Formula, Space group, System, Method, Remark, ³¹P A-tensor principal component of least magnitude [MHz], Median-magnitude eigenvalue of A(³¹P) [MHz], ³¹P principal hyperfine coupling constant (largest in magnitude) [MHz]
quartz (SiO₂), P3₂21, "N_O–P_Si pair, charge +1, spin 1/2, about C1 symmetry, nucleus: P with 3 O at 1.53 Å and 1 N at 1.62 Å, part of the defect, 1.62 Å from the atom with the most spin", HSE06, the isotropic part lacks core polarization, -91.6, -96.5, -98.3
zinc-blende GaP, F-43m, "vacancy of Ga, charge -1, spin 1, about C3v symmetry, nucleus: P with 4 Ga at 2.36 to 2.39 Å, 3.91 Å from the atom with the most spin, mean of 6 alike", HSE06, the isotropic part lacks core polarization, 7.34, 7.67, 31.5
cubic InP, F-43m, "O_P center, charge 0, spin 1/2, about Td symmetry, nucleus: P with 4 In at 2.56 to 2.57 Å, 8.32 Å from the atom with the most spin, mean of 12 alike", HSE06, the isotropic part lacks core polarization, 22.3, 22.4, 27.4
beta-Si₃N₄, P6₃/m, "C_Si–P_Si pair, charge 0, spin 1/2, about C1 symmetry, nucleus: P with 4 N at 1.54 to 1.69 Å, part of the defect, 3.36 Å from the atom with the most spin", HSE06, the isotropic part lacks core polarization, 3.53, 5.64, 7.20
zinc-blende SiGe, F-43m, "P on Si's site next to interstitial H, an ordered alloy, charge +1, spin 1/2, about C3v symmetry, nucleus: P with 1 H at 1.50 Å and 3 Ge at 2.37 to 2.38 Å, part of the defect, 3.35 Å from the atom with the most spin", HSE06, this charge is never the stable one; the isotropic part lacks core polarization, 336, 336, 579
wurtzite AlN, P6₃mc, "P_Al center, charge -3, spin 1/2, about C1 symmetry, nucleus: P with 1 N at 1.81 Å and 3 Al at 2.43 to 2.55 Å, part of the defect and with the most spin", HSE06, this charge is never the stable one; the isotropic part lacks core polarization, 175, 184, 828
4H-SiC, P63mc, "P on Si's site next to interstitial C, 4H polytype, charge +1, spin 1, on the hexagonal site of Si, about Cs symmetry, nucleus: P with 4 C at 1.70 to 1.82 Å, part of the defect, 2.61 Å from the atom with the most spin", HSE06, the isotropic part lacks core polarization, 145, 150, 178